Calculated properties

gas-phase dissociative ionization e⁻ + Ru(allyl)Br(CO) → Ru(allyl)Br⁺ + CO + 2 e⁻
functional: ωB97M-V//ωB97X-D3(BJ)
remark: not checked against measurements; a ground state's spin is unsure
thermochemical threshold energy at 0 K: 9.68 eV

gas-phase ion-pair formation e⁻ + Mo(NtBu)2(NMe2) → Mo(NtBu)2⁺ + NMe2⁻ + e⁻
functional: B2GP-PLYP-D3(BJ)//ωB97X-D3(BJ)
remark: not checked against measurements; spin-contaminated
thermochemical threshold energy at 0 K: 9.83 eV